According to PBEsol on HSE06 geometries, the tantalum–lutetium complex (Ta_{Hf}–Lu_{Hf}) in monoclinic hafnium(IV) oxide [No. 14] (charge -1, spin 1/2, about C1 symmetry, nucleus: Lu with 7 O at 2.15 to 2.35 Å, part of the defect, 3.3 Å from the atom with the most spin) (remark: the isotropic part lacks core polarization) has an isotropic ¹⁷⁵Lu hyperfine coupling a of 8.46 MHz and an axial ¹⁷⁵Lu hyperfine coupling b (A∥ = a + 2b) of 0.73 MHz.